DFT results

DFT (PBEsol) predicts that Ti diffusion along the Σ3(112)[1-10] symmetric tilt GB in bcc W (remark: the same calculation in r2SCAN missed its lab check) has an excess energy of Ti on a substitutional site over the most favorable Ti configuration there of 0.00 eV and a ΔE(Ti_W–V_W) vs. the lowest-energy Ti configuration there of 3.10 eV.
optB86b-vdW predicts that a bilayer of α-In2Se3-type Al2Te3 (fourfold side down) midway between AbBcA BaAcB and AbBcA CbBaC stacking (sites lettered from the bottom, anions in capitals) (remark: not checked against measurements; rough, as the gap is nearly or fully closed) has a dipole potential step (upper vacuum relative to lower vacuum) of -2105.9 mV.
optB88-vdW//rev-vdW-DF2 predicts that the reaction TiCpCl3* → Ti(cyclo[CCHCHCHCH])Cl3* + H* on Al-terminated γ-TiAl(110) precovered with 7.3 Cl per nm² (1.37 nm² cell) (remark: the same calculation in rev-vdW-DF2 missed its lab check on clean surfaces' barriers; the surface itself rearranges; the layer rearranges into a lower form than its reference; counts from the reactant's rearranged layer; the top may be too high, as its layer is in a higher form than the reactant's; the search may have missed a lower arrangement of the layer; may include a further rebuilding of the surface; the layer is metastable) has a forward barrier E_a,fwd, referenced to the adsorbed reactant of 1.41 eV.
PBEsol on r2SCAN geometries gives W in an interstitial position in TaB2 [#191] (remark: not checked against measurements; it pushes an atom of B off its site) an E_sol(W) vs. bulk W of 10.43 eV.